Calculated properties

Li3HoBi2S6 in C2/m by r2SCAN meta-GGA → effective hole mass along a direction 10° from the a axis 0.23 m_0, effective hole mass along a direction tilted 10° from the normal to the a–b plane 0.92 m_0, hole effective mass along the b axis 1.2 m_0
Zr6IrP2 in P-62m by r2SCAN meta-GGA → bulk modulus B0 140 GPa
BiNiIO6 in P-31c by r2SCAN meta-GGA → hole effective mass in the ab plane 1.7 m_0, hole effective mass along [001] 1.8 m_0
BaCrTeO6 in C2 by r2SCAN meta-GGA → mean atomic volume 14.8 Å³/atom
MnFe3Al4 in P4/mmm by r2SCAN meta-GGA → free-carrier plasma energy without interband screening 3.00 eV, minimum unscreened plasma energy over polarizations 2.76 eV, energy of the lowest-lying plasmon 18.01 eV, absorptance averaged over the solar spectrum in the opaque limit 44 %, visible light transmittance of a 10 nm film 25 %, bandwidth of hyperbolic dispersion 0.00 eV
K2C2O4·H2O in C2/c by r2SCAN meta-GGA → elastic tensor component C11 34.8 GPa, elastic tensor component C12 25.2 GPa, elastic tensor component C13 19.5 GPa, elastic tensor component C22 39.9 GPa, elastic tensor component C23 19.1 GPa, elastic tensor component C33 47.5 GPa
C12H16O3 in P-1 by r2SCAN+rVV10 → electron effective mass at 18° from the normal to the bc plane 8.6 m_0, me* at 15° from the (010) plane normal 13 m_0, effective mass mn* for electrons 11° away from the c axis 25 m_0
Ti5PdZn2 in I4/mmm by r2SCAN meta-GGA → unsigned quadrupole coupling constant (QCC) of Zn 14.5 MHz, highest zero-field quadrupole resonance frequency of the Zn nuclei 4.36 MHz
BaCu3 in Pmmn by r2SCAN meta-GGA → heat of formation -0.01 eV per atom
C6H8O4Zn in P-1 by r2SCAN+rVV10 → heat of formation -0.61 eV per atom
MgNiSn3 in Cmmm by r2SCAN meta-GGA → dNN(Ni–Sn) 2.44 Å, dNN(Mg–Sn) 3.26 Å
MgGa5Al in P4/mmm by r2SCAN meta-GGA → mean atomic volume 18.3 Å³/atom
Ni2AuTe3 in P-3m1 by r2SCAN meta-GGA → R(450 nm) 57 %, R(550 nm) 60 %, R(633 nm) 63 %, R(650 nm) 63 %
In(SO4)(OH) in C2/c by r2SCAN meta-GGA → sulfur 3p occupation number per atom 1.2, S 3p-band center vs. VBM (occupied states) -6.14 eV, oxygen 2p occupation number per atom 4.9, O 2p-band center vs. VBM (occupied states) -2.72 eV
Nb3PoBr7 in P3m1 by r2SCAN+rVV10 → computed band gap 0.80 eV
PrNiGa2 in Cmmm by r2SCAN meta-GGA → R(450 nm) 38 %, R(550 nm) 45 %, R(633 nm) 48 %, R(650 nm) 50 %
KCN5O3 in P2/c by r2SCAN meta-GGA → mean atomic volume 13.2 Å³/atom
Cs2Fe2Br7 in Cm by r2SCAN+U+rVV10 shifted to the HSE06 gap → principal index of refraction at λ = 589 nm with vibration direction 17° from c 1.86, index of refraction along b at a wavelength of 589 nm 1.87, n(589 nm) at 48° from the a axis 4.16
Zn7Ga3 in P-1 by r2SCAN meta-GGA → NN Zn–Zn separation 2.50 Å, NN Ga–Ga separation 2.52 Å, dNN(Zn–Ga) 2.52 Å
C7H6CdN4S2 in P21/c by r2SCAN+rVV10 → elastic tensor component C11 22.2 GPa, elastic tensor component C12 10.6 GPa, elastic tensor component C13 13.8 GPa, elastic tensor component C22 23.6 GPa, elastic tensor component C23 13.8 GPa, elastic tensor component C33 43.7 GPa
CrFeAlB2 in Amm2 by r2SCAN meta-GGA → intraband plasma frequency 1.30 eV, root mean square (RMS) electron velocity on the Fermi surface 2.11 ×10⁵ m/s, electrical resistivity times electron MFP 70.3 ×10⁻¹⁶ Ω m², lowest free-carrier plasma energy 1.19 eV, highest plasma frequency ωp in any direction 1.42 eV, ρλ along the most favorable axis 63.1 ×10⁻¹⁶ Ω m²
Ba2Pd3PtAs4 in P-4m2 by r2SCAN meta-GGA → R(450 nm) 28 %, R(550 nm) 41 %, R(633 nm) 54 %, R(650 nm) 56 %
Sc5Ni2Ir in I4/mcm by r2SCAN meta-GGA → lightness in the CIE L*a*b* color space 75, color coordinate a* 2, CIELAB yellow-blue coordinate b* 2, chroma (C*ab) 3
LaFeC in Fmmm by r2SCAN+rVV10 → average Bader volume of La 28.8 Å^3, average Bader volume of Fe 9.1 Å^3, average Bader volume of C 12.4 Å^3
Na3Bi2InS6 in C2/m by HSE06 hybrid DFT → computed band gap 2.40 eV
Ni3RhAs8 in P2/m by r2SCAN meta-GGA → zz component of the Rh electric-field-gradient tensor in its principal axis system 5.07 ×10²¹ V/m², η of the EFG at Rh 0.51
Sc2Mo4Al3C3 in C2/c by r2SCAN meta-GGA → mean atoms-in-molecules (AIM) charge on Sc 1.59 e, mean atoms-in-molecules (AIM) charge on Mo 0.34 e, mean atoms-in-molecules (AIM) charge on Al 0.07 e, mean atoms-in-molecules (AIM) charge on C -1.59 e
Ag2HgI3Br in Cm by r2SCAN+rVV10 → computed min. direct gap 1.39 eV, computed band gap including spin-orbit coupling 1.20 eV
RbBe2UCl8 in R-3 by r2SCAN+U → magnitude of ms(U) with SOC 2.63 μ_B, spin contribution to the total magnetic moment with SOC 2.90 μB per formula unit
Sc2BiAs in P63/mmc by r2SCAN meta-GGA → elastic tensor component C11 123 GPa, elastic tensor component C12 44.8 GPa, elastic tensor component C13 56.9 GPa, elastic tensor component C33 128 GPa, elastic tensor component C44 64.7 GPa
Cu4InGa in F-43m by r2SCAN meta-GGA → optical dielectric constant (real part, 633 nm) -16, imaginary part of the dielectric function at 633 nm 17
Mn3CrO8 in R-3m by r2SCAN+U+rVV10 → average spin moment per Mn atom including induced moments 3 μ_B, average spin moment per Cr atom including induced moments 2 μ_B